1. alpha-quartz O2Si, C substitutional on Si next to a Cu interstitial defect, charge 0, spin 1/2, about C2 symmetry, nucleus: Cu with 2 O at 1.78 Å and 1 C at 1.91 Å, part of the defect and with the most spin: DD-PBE0 on HSE06 geometries (remark: not checked against measurements) ⁶³Cu quadrupole coupling constant CQ -38.6 MHz
2. surface reaction HCN_ads → CH_ads + N_ads on HfN(100) terminated by both Hf and N atoms: optB88-vdW//rev-vdW-DF2 (remark: the same calculation in rev-vdW-DF2 missed its lab check; the program warned about an electronic state; a much lower path may exist) ETS − EIS, with the adsorbed reactant as initial state 2.55 eV, TS energy vs. gas-phase reactant 0.62 eV
3. gas-phase dissociation InH2(SMe)⁺ → InH(SMe)⁺ + H: ωB97M-V//ωB97X-D3(BJ) (remark: not checked against measurements) fragmentation energy at 0 K 1.23 eV
4. [Y(C4H4O6)(H2O)5]+ in water, dodecahedral, singlet, ligand bound by 1 alcohol OH and 2 carboxyl O, protonated at alcohol O and coordinated alcohol O; ligand, in any protonation state: L-tartrate: ωB97M-V/SMD//B3LYP-D4 with 12 explicit outer waters total IAO charge of the explicit outer hydration shell 0.40 e
5. N vacancy near the interface of Si3N4 on the polar faces of Al0.25Ga0.75N, Si3N4/Al0.25Ga0.75N interface #2 (N-polar, (000-1)), 4.0 Å on the amorphous Si3N4 side, bonded to 3 Si: DFT-r2SCAN (remark: one site in one model; the defect moves or rebonds away from this site; the same calculation in HSE06 missed its lab check) (+1/-1) charge transition level above the VBM of Al0.25Ga0.75N 2.73 eV
6. monoclinic (P21/c) Hf0.5Zr0.5O2 with Er on 6.25% of the cation sites and compensating vacancies on 1.56% of the O sites, clamped to the polar phase's (001) plane at +2% biaxial strain, in its own lowest orientation, one quasi-random Hf15Zr15Er2O63 cell: r2SCAN+rVV10 average dynamical charge of Er, Born (transverse) 3.87 e, average dynamical charge of Hf, Born (transverse) 5.14 e, average dynamical charge of Zr, Born (transverse) 5.23 e, average dynamical charge of O, Born (transverse) -2.59 e
7. clean W(100), one impact of a neutral 15 eV He atom, incident along the normal, on a line that passes 1.36 Å from W at the top and 1.23 Å from W 1.5 Å below the top, slab at 0 K: r2SCAN molecular dynamics (remark: one trajectory, not a mean) maximum penetration depth of He below the topmost surface atom (negative if above it) 0.84 Å, projectile–W distance of closest approach 1.22 Å, largest kinetic energy acquired by a recoiling W atom of the target 0.64 eV
8. gas-phase reaction CoCp(CO) + Si(OH)(NH2)3 → CoH(OSi(NH2)3)Cp(CO), second reactant: a molecular model of a silanol on nitride; surface modeled: silicon nitride: ωB97M-V//ωB97X-D3(BJ) (remark: not checked against measurements) enthalpy of activation at 298 K (triplet pathway, from separated reactants) 118.0 kJ mol⁻¹
9. the reaction Al(CH3)2ClI* → Al(CH3)2I* + Cl* on Al/Sc-terminated Al3Sc(111): RPBE//rev-vdW-DF2 ETS − EIS, with the adsorbed reactant as initial state 0.38 eV
10. surface reaction HF(ads) → F(ads) + H(ads) on Mo(111): non-spin-polarized r2SCAN+rVV10//rev-vdW-DF2 (remark: the same calculation in rev-vdW-DF2 missed its lab check; these minima needn't be the lowest) forward reaction barrier relative to the local minimum directly before the TS 0.113 eV, reverse activation barrier from the local minimum immediately after the transition state 1.581 eV
11. reaction SiBr3I* → SiBr2I* + Br* on Si-terminated ZrSi2(021) (axes c < a < b): optB88-vdW//rev-vdW-DF2 (remark: not checked against measurements) ΔE of reaction with adsorbates at infinite separation -1.58 eV
12. isolated neutral Rb–La diatomic system, zero of energy at infinitely separated atoms, lowest electronic state obtained: scalar-relativistic MP2 (remark: not checked against measurements) interaction potential at an internuclear distance of 1.5 Å 46.58 eV, interaction potential at an internuclear distance of 1.6 Å 33.27 eV, interaction potential at an internuclear distance of 1.8 Å 17.49 eV, interaction potential at an internuclear distance of 2 Å 9.074 eV, interaction potential at an internuclear distance of 2.2 Å 4.510 eV, interaction potential at an internuclear distance of 2.4 Å 2.185 eV
13. freestanding Hf0.5Zr0.5O2 membrane with (100) faces and 4 cation layers, derived from the polar oIII polymorph (Pca2_1), [001] polar axis, Hf and Zr on alternating atomic planes, pristine surfaces: one-shot HSE06 on r2SCAN+rVV10 orbitals and geometries (remark: not checked against measurements; it may have no barrier to the lower form; only metastable; the k-mesh can miss a band edge) ionization energy at the positive polar face 8.31 eV, ionisation potential at the negatively polarised face 8.36 eV, electron affinity (positive polarization face) 3.02 eV, E_vac − E_CBM at the negative polar face 3.07 eV, computed electronic band gap (counting any surface states) 5.29 eV
14. benzene adsorbed on bare α-MoO3(010), molecular adsorption, coverage 0.77 nm⁻²: rev-vdW-DF2//r2SCAN+rVV10 Ead (negative values indicate attraction to the surface) -0.27 eV
15. HBr adsorbed on bare cubic TaN(100), distorted, coverage 0.65 per nm², reacted: split into Br (on Ta) and H (on Ta), 1 Br-H bond opened: vdW-DF2 (remark: the thin slab distorts; the surface is metastable, as it has a lower form) shortest bond length between an Br atom of the adsorbate and an Ta atom of the surface 2.62 Å
16. amorphous RuO2 film on Ru(0001) bearing 3.8 OH/nm² (model of the native oxide on Ru), reaction [C4H12NSi]* + Ru(tmm)(CO)3 → [C4H12NSi]Ru(tmm)(CO)2* + CO (Ru(tmm)(CO)3 = tricarbonyl(trimethylenemethane)ruthenium) at a full inhibitor layer of bis(dimethylamino)dimethylsilane (bound by SiMe2(NMe2)2 + H* → SiC4H12N* + C2H7N; 1.9 per nm²), less one molecule per cell,, cell footprint 1.57 nm², gas pressure set to 10 Pa: transition-state theory on rev-vdW-DF2//r2SCAN+rVV10 (remark: not checked against measurements; an unconfirmed saddle; its electronic state is in doubt; one patch of a glass that a learned potential made; with estimated vibrations) log10 of the first-order rate constant for reaction of the adsorbed species, in s⁻¹, at 250 °C -6.5
17. hydroxylated α-Al2O3(0001) surface with 15.3 bridging OH groups per nm², C atom (in C3H7Cl2Si; bonded to 2 H and 2 C) of the adsorbed product of the step O-H* + Si(nPr)Cl3 → O-Si(nPr)Cl2* + HCl, adsorption density 0.73 nm⁻²: PBEsol ΔSCF on r2SCAN+rVV10 geometries (remark: not checked against measurements; the product may have lower forms) core-level C 1s binding-energy shift (relative to C bonded to 2 H and 2 C in gaseous Si(nPr)Cl3) -2.12 eV
18. Cu in Fm-3m, cubic, B interstitial defect: DFT-r2SCAN (remark: not checked against measurements) formation energy relative to the most stable B site 0.00 eV
19. atomic N adsorbed on bare bixbyite In2O3(111), 0.56/nm² coverage: r2SCAN+rVV10 (remark: the gap nearly closes, so it's sensitive to the cell and method; a bond of the surface opens) net Bader charge of the adsorbate -0.13 e, vacuum level shift upon adsorption -0.22 eV, absolute Hirshfeld spin moment of the adsorbate 1.07 Bohr magnetons
20. additional Cl atom in a-Ti37Al27C36, gas-phase Cl2 in equilibrium with the half-filled most stable site, ideal-gas approximation, mean over simulation cells: DFT-r2SCAN (remark: not checked against measurements; a site's energy may be too low, if the glass itself settled; a most stable site has a host atom moved to another place, and a lower one may have been missed; a learned potential made the glass) log10 gas pressure (bar, 25 °C) -13.7, log10 gas pressure (bar, 100 °C) -9.2, log10 gas pressure (bar, 400 °C) -1.2
21. amorphous InGaZnO4 (cooled at 270 K/ps), H atom (neighbours Ga at 1.59 Å (which has 4 O); nearest O at 2.41 and 2.46 Å) at interstitial H (charge -1; as H on metal; nearest metals Ga at 1.6 Å, Zn at 2.3 Å, Zn at 2.5 Å, In at 3.1 Å and Ga at 3.1 Å): HSE06 on r2SCAN geometries (remark: such values missed their lab check, which had only other elements; a learned potential made the glass; usually not the lowest form at this charge) ²H QCC (C_Q) 0.068 MHz, electric field gradient asymmetry parameter 0.04
22. the reaction Ti(C6H6)(NH3)* → Ti(NH3)* + C6H6* on N/Ti-terminated TiN(100): r2SCAN+rVV10//rev-vdW-DF2 (remark: the same calculation in rev-vdW-DF2 missed its lab check; the top lies below the separated reactants or products) ETS − EIS, with the adsorbed reactant as initial state 1.70 eV
23. clean RuAl(110), W atom (bonded to 5 Cl, and to Al of the surface) of intact adsorbed WCl5, adsorption density 1.00 nm⁻²: r2SCAN ΔSCF on r2SCAN+rVV10 geometries (remark: its lab check passed, but had no case like this; its calibration, in a metal, may not carry over; at best metastable, as a reacted form is lower; about the mean of a spin-split line; may include a change of magnetic state; less sure for a transition metal in a compound) binding energy Eb of the tungsten 4f7/2 level with respect to the Fermi energy after calibration to one experimental line 32.31 eV
24. layered hexagonal AlN doped with 4.17 cat% B, held flat, on a wurtzite-phase (0001) template at -3% epitaxial strain, single quasirandom Al46B2N48 supercell: r2SCAN+rVV10 (remark: the same calculation in HSE06 missed its lab check) computed electronic band gap (counting any defect levels) 4.49 eV